Computed values

Q: What does GGA-PBE give for Hg-1223 (Cu3Ca2Ba2HgO8) (+0.5% equibiaxial strain in (001))?
A: The unit cell dimension a is 3.922 Å, the cell parameter along the c axis is 16.24 Å, the density ρ is 5.811 g/cm^3, the average nearest-neighbor distance ⟨dNN⟩ is 2.140 Å, the min. Hg–1NN distance is 2.011 Å and the longest Hg–X distance (X = first-shell neighbor) is 2.011 Å.
Experimentally, unstrained Cu3Ca2Ba2HgO8 (Hg-1223, P4/mmm) has a = 3.86, c = 15.7 Å.

Q: What does GGA-PBEsol give for trigonal ordered Mg0.375Zn0.625O (P3m1) (+1% equibiaxial strain in (11-20))?
A: The unit cell dimension a is 3.272 Å, the cell parameter along the c axis is 20.88 Å, the density ρ is 4.574 g/cm^3, the average nearest-neighbor distance ⟨dNN⟩ is 1.978 Å, the min. Zn–1NN distance is 1.980 Å and the longest Zn–X distance (X = first-shell neighbor) is 1.995 Å.

Task: estimate the GGA-PBEsol result for monoclinic ordered Si0.5Ge0.25Sn0.25 (Cm) (-1% equibiaxial strain in (001)).
Answer: unit cell dimension a 20.96 Å, b lattice parameter 4.009 Å, cell parameter along the c axis 6.724 Å, density ρ 4.364 g/cm^3, average nearest-neighbor distance ⟨dNN⟩ 2.420 Å and min. Ge–1NN distance 2.362 Å

Task: estimate the r²SCAN result for monoclinic NbTaLi2O6 (C2) (+2% equibiaxial strain in (100)).
Answer: unit cell dimension a 5.019 Å, b lattice parameter 9.820 Å, cell parameter along the c axis 5.140 Å, density ρ 5.124 g/cm^3, average nearest-neighbor distance ⟨dNN⟩ 1.974 Å and min. Li–1NN distance 2.034 Å

Task: estimate the GGA-PBEsol result for InGaAl2N4 (I-4) (at 2.5 GPa).
Answer: unit cell dimension a 4.544 Å, cell parameter along the c axis 9.013 Å, density ρ 5.256 g/cm^3, average nearest-neighbor distance ⟨dNN⟩ 1.925 Å, min. In–1NN distance 2.123 Å and longest In–X distance (X = first-shell neighbor) 2.123 Å

Task: estimate the GGA-PBEsol result for a 2D slab of HfSSe.
Answer: unit cell dimension a 3.649 Å, average nearest-neighbor distance ⟨dNN⟩ 2.568 Å, vertical height h between the lowest and highest atoms 3.010 Å, min. Hf–1NN distance 2.523 Å and longest Hf–X distance (X = first-shell neighbor) 2.658 Å

Task: estimate the PBE+D3(BJ) result for trigonal Sn3GeS2Se6 (P-3m1) (+0.8% equibiaxial strain in (0001)).
Answer: unit cell dimension a 3.772 Å, cell parameter along the c axis 23.47 Å, density ρ 5.551 g/cm^3, average nearest-neighbor distance ⟨dNN⟩ 2.665 Å, min. Se–1NN distance 2.625 Å and longest Se–X distance (X = first-shell neighbor) 2.714 Å

Task: estimate the GGA-PBE result for triclinic NaHZnP2O7 (P-1).
Answer: unit cell dimension a 6.590 Å, b lattice parameter 6.626 Å, cell parameter along the c axis 6.869 Å, density ρ 3.201 g/cm^3, average nearest-neighbor distance ⟨dNN⟩ 1.567 Å and min. Na–1NN distance 2.386 Å